First-principles data

## the aqueous half-reaction [RuF(OH)4(H2O)]⁻ + e⁻ ⇌ [RuF(OH)4(H2O)]²⁻
r2SCAN-D4/SMD//B3LYP-D4 with 12 explicit outer waters results
remark: the method's mean absolute error on like measurements is 0.30 V; a structure keeps a stray imaginary mode
standard reduction potential vs. SHE: -0.52 V